* AlN(10-10), with one OH on each top Al and one H on each top N, F atom (bonded to W; one of 5 alike) of intact adsorbed WF6, coverage 1.08 per nm²: r2SCAN+rVV10 (remark: the surface is metastable, as it has a lower form; partly dissociated, with a bond stretched by over 18%; at best metastable, as a reacted form is lower; a bond of the surface opens) length of the F–W bond 1.89 Å, z − z(top heavy atom of the adsorbate-free surface) 1.3 Å